## pyrite-type PbO2 in Pa-3
HSE06 with spin-orbit coupling results
signed inversion gap at the HSE06 level (positive if normal, negative if inverted): -0.09 eV
Eg (HSE06+SOC): 0.00 eV
topological gap (HSE06): 0.00 eV

## AgPtO2 in P2/m, #10
HSE06 with spin-orbit coupling results
signed inversion gap at the HSE06 level (positive if normal, negative if inverted): 1.88 eV
Eg (HSE06+SOC): 1.65 eV

## Ge3Te4 in R-3m, #166
HSE06 with spin-orbit coupling results
signed inversion gap at the HSE06 level (positive if normal, negative if inverted): -0.34 eV
Eg (HSE06+SOC): 0.00 eV
topological gap (HSE06): 0.00 eV

## Sn3S2Br2 in C2/m
HSE06 with spin-orbit coupling results
signed inversion gap at the HSE06 level (positive if normal, negative if inverted): 1.86 eV
Eg (HSE06+SOC): 1.34 eV
topological gap (HSE06): 0.00 eV

## SnSbSe in C2/m, #12
HSE06 with spin-orbit coupling results
signed inversion gap at the HSE06 level (positive if normal, negative if inverted): 1.34 eV
Eg (HSE06+SOC): 0.39 eV
topological gap (HSE06): 0.00 eV

## TaIBr4 in Pmmn, #59
HSE06 with spin-orbit coupling results
signed inversion gap at the HSE06 level (positive if normal, negative if inverted): 2.89 eV
Eg (HSE06+SOC): 2.88 eV
topological gap (HSE06): 0.00 eV

## Cd2SiTe4 in I-42m, #121
HSE06 with spin-orbit coupling results
signed inversion gap at the HSE06 level (positive if normal, negative if inverted): 2.22 eV
Eg (HSE06+SOC): 1.95 eV
topological gap (HSE06): 0.00 eV

## Sb2SiTe4 in R-3m, #166
HSE06 with spin-orbit coupling results
signed inversion gap at the HSE06 level (positive if normal, negative if inverted): -0.20 eV
Eg (HSE06+SOC): 0.00 eV
topological gap (HSE06): 0.00 eV

## rhombohedral diantimony tritelluride in R-3m, #166
HSE06 with spin-orbit coupling results
signed inversion gap at the HSE06 level (positive if normal, negative if inverted): -0.25 eV
Eg (HSE06+SOC): 0.18 eV
topological gap (HSE06): 0.18 eV

## Sb2Se in P-3m1, #164
HSE06 with spin-orbit coupling results
signed inversion gap at the HSE06 level (positive if normal, negative if inverted): -1.08 eV
topological gap (HSE06): 0.00 eV